Simulation summary

Cs₃ThNp₂Se₆ (C2/m, No. 12) by r²SCAN+rVV10 → Th–Se nearest-neighbor distance 2.94 Å, Np–Se nearest-neighbor distance 2.97 Å, Cs–Se nearest-neighbor distance 3.57 Å
Ni₂ScSnO₆ (R3, No. 146) by r²SCAN+U → Ni–O nearest-neighbor distance 1.99 Å, Sn–O nearest-neighbor distance 2.03 Å, Sc–O nearest-neighbor distance 2.06 Å
Rb₂CeSc₂Se₆ (C2/m, No. 12) by r²SCAN+rVV10 → Sc–Se nearest-neighbor distance 2.73 Å, Ce–Se nearest-neighbor distance 2.84 Å, Rb–Se nearest-neighbor distance 3.38 Å
LaPd₂Zn₅ (Immm, No. 71) by DFT-r2SCAN → Pd–Zn nearest-neighbor distance 2.48 Å, La–Pd nearest-neighbor distance 3.11 Å
Nb₂PtGa (Pmmm, No. 47) by DFT-r2SCAN → dNN(Nb–Nb) 2.75 Å, Pt–Ga nearest-neighbor distance 2.78 Å
KGeH (P2₁/m, No. 11) by r²SCAN+rVV10 → Ge–H nearest-neighbor distance 1.60 Å, K–H nearest-neighbor distance 2.58 Å
Na3AgZr2Se6 (C2/m) by DFT-r2SCAN → Zr–Se nearest-neighbor distance 2.70 Å, Na–Se nearest-neighbor distance 2.88 Å, Ag–Se nearest-neighbor distance 2.89 Å
C₈H₁₂Cl₂O₄ (P2₁/c, No. 14) by r²SCAN+rVV10 → C–H nearest-neighbor distance 1.09 Å, C–O nearest-neighbor distance 1.21 Å, C–Cl nearest-neighbor distance 1.78 Å
MgHg(SO₄)₂ (C2/m, No. 12) by DFT-r2SCAN → S–O nearest-neighbor distance 1.45 Å, Mg–O nearest-neighbor distance 2.01 Å, Hg–O nearest-neighbor distance 2.10 Å
MnCu₄Zn₇ (P-1, No. 2) by DFT-r2SCAN → Cu–Zn nearest-neighbor distance 2.55 Å, Mn–Cu nearest-neighbor distance 2.62 Å
Sr₈La₃Ru₃O₂₁ (P1, No. 1) by DFT-r2SCAN → Ru–O nearest-neighbor distance 1.86 Å, La–O nearest-neighbor distance 2.18 Å, Sr–O nearest-neighbor distance 2.33 Å
Nb₂Pd₈Pt (C2/m, No. 12) by DFT-r2SCAN → Nb–Pd nearest-neighbor distance 2.73 Å, dNN(Pd–Pd) 2.74 Å, Pd–Pt nearest-neighbor distance 2.74 Å
MgMn₂F₆ (R-3, No. 148) by r²SCAN+U → Mg–F nearest-neighbor distance 1.98 Å, Mn–F nearest-neighbor distance 2.05 Å
Gd3CdAlS7 (P63) by DFT-r2SCAN → Al–S nearest-neighbor distance 2.25 Å, Cd–S nearest-neighbor distance 2.62 Å, Gd–S nearest-neighbor distance 2.78 Å
C26H24Cl2CoN8O10S2 (P-1) by r²SCAN+rVV10 → O–H nearest-neighbor distance 0.98 Å, C–H nearest-neighbor distance 1.08 Å, C–N nearest-neighbor distance 1.31 Å, O–Cl nearest-neighbor distance 1.44 Å, C–S nearest-neighbor distance 1.71 Å, Co–O nearest-neighbor distance 2.09 Å
C₁₂H₂₄Al₂F₁₂N₂₄Zn₃ (R-3, No. 148) by r²SCAN+rVV10 → N–H nearest-neighbor distance 1.01 Å, C–H nearest-neighbor distance 1.08 Å, C–N nearest-neighbor distance 1.30 Å, H–F nearest-neighbor distance 1.63 Å, Al–F nearest-neighbor distance 1.78 Å, Zn–N nearest-neighbor distance 2.01 Å